DFT results

formula, symmetry, lab value, theory, heat of formation [eV/atom]
TiTa2N4, "Cmcm, #63", -, r2SCAN, -1.34
LiY3Al2, "P-3m1, #164", -, r2SCAN, -0.34
Sr2OsH6, Fm-3m, -, r2SCAN, -0.69
Y3Cu2Ga3, "Cmcm, #63", -, r2SCAN, -0.61
V5Ge2B, "I4/mcm, #140", -, r2SCAN, -0.50
HfNCl, R-3m, -, optB86b-vdW, -2.05
MgHf3N4, "Pm-3m, #221", -, r2SCAN+rVV10, -1.90
chalcopyrite CuGaSe2, "I-42d, #122", formation enthalpy = -316.6 kJ/mol, HSE06+D3, -0.59
Gd2OSe2, "Pnma, #62", -, r2SCAN, -2.74
Co2PdTa4Se12, "C2/m, #12", -, r2SCAN+rVV10, -0.77
Rb3InSb2, Ibam, -, r2SCAN+rVV10, -0.56
RbCuO2, "Cmcm, #63", -, r2SCAN, -1.14